{"compound": "Na2Se2O7", "space_group": "P-1", "method": "HSE06 hybrid DFT", "volume per atom [Å³/atom]": 15.0}
{"compound": "epsilon-Fe5Al8", "method": "r2SCAN meta-GGA", "volume per atom [Å³/atom]": 13.2}